First-principles data

Q: What does PBEsol+D3(BJ) give for CuHg$_{2}$GaTe$_{3}$S in Cm (remark: doubtful: it includes the strain energy of another functional's geometry)?
A: The ΔE$_{mix}$ vs. I$\bar{4}$2m CuHg$_{2}$GaS$_{4}$ and I$\bar{4}$2m CuHg$_{2}$GaTe$_{4}$ is 15.43 meV per atom.

Task: estimate the r²SCAN result for CuHg$_{2}$GaTeS$_{3}$ in Cm.
Answer: ΔE$_{mix}$ vs. I$\bar{4}$2m CuHg$_{2}$GaS$_{4}$ and I$\bar{4}$2m CuHg$_{2}$GaTe$_{4}$ 24.14 meV per atom